Computed values

Q: What does r2SCAN give for GaLa4Ni (C2/c)?
A: The real relative permittivity (n² − k²) at 633 nm is -7.9 and the dielectric loss factor ε″ at 633 nm wavelength is 22.

Q: What does r2SCAN+U give for Co3NiO16P4 (Pm)?
A: The average atomic basin volume of nickel from Bader analysis is 8.2 Å³, the average atomic basin volume of cobalt from Bader analysis is 7.9 Å³, the average atomic basin volume of phosphorus from Bader analysis is 2.8 Å³ and the average atomic basin volume of oxygen from Bader analysis is 13.7 Å³.

Q: What does HSE06 give for Br8Ca2KY (P2/m)?
A: The computed smallest direct gap is 5.20 eV and the computed energy gap including spin-orbit interaction is 5.08 eV.

Task: estimate the r2SCAN result for As2CuF12O4Se2 (C2).
Answer: energy above the ground-state hull 14 meV/atom, cohesive energy (E_coh) 3.48 eV atom⁻¹ and density 3.65 g/cc

Task: estimate the r2SCAN shifted to the HSE06 gap result for CaLu2O4 (Pnma).
Answer: direct absorption edge (α = 1 μm⁻¹) 5.93 eV, computed absorption edge offset above E_g 0.58 eV, direct absorption edge (α = 10 μm⁻¹) 6.28 eV, direct optical absorption coefficient α at λ = 589 nm 0.00 per μm and ideal solar cell efficiency η (thickness L = 0.5 μm, direct absorption) 0.0 %

Q: What does r2SCAN+rVV10 give for AsBaS3 (P2_1/c)?
A: The density-of-states mass of conduction electrons is 5.5 mₑ, the electron effective density of states (Nc) at 300 K is 3.2e+20 cm⁻³, the E_CB2 − E_CB1 is 0.00 eV, the hole eff. mass is 2.2 mₑ, the m_dh* is 4.3 mₑ and the effective DOS N_v (T = 300 K) is 2.2e+20 cm⁻³.

Task: estimate the r2SCAN+rVV10 result for La2YTe4 (Imma).
Answer: lanthanum 5d occupation number per atom 2.0, lanthanum 4f occupation number per atom 0.2, occupied La 4f band center relative to the Fermi level -2.44 eV, yttrium 4d occupation number per atom 2.0, tellurium 5s occupation number per atom 1.7 and occupied Te 5s band center relative to the Fermi level -11.60 eV

Task: estimate the r2SCAN result for Cu2Ni3Pt2 (C2/m).
Answer: logarithmic volume derivative of the magnetic moment 1.39 and bulk modulus −V(∂P/∂V) 200 GPa